Computed values

Q: What does r²SCAN+rVV10 give for a single Rh adatom on Ta(110)?
A: The minimum adatom–Ta distance in the ground-state adsorption geometry is 2.45 Å, the adsorption height at the most stable site, measured from the clean surface's topmost atom is 1.77 Å, the Bader charge at the lowest-energy site is -0.99 e and the abs(μ_spin) on the adatom (Hirshfeld, lowest site) is 0.00 Bohr magnetons.